Crystal  Space group  System  Method  Remark  Activation energy for diffusion with a frozen-in vacancy concentration [eV]
HfC  Fm-3m  Ir migration by the vacancy mechanism, on Hf's site, paired with a vacancy of Hf  r2SCAN  this method missed its lab check  4.24